1. Re2Cu8Al5 (P-3m1): r²SCAN+rVV10, from the Fermi surface direction-averaged plasma frequency 5.02 eV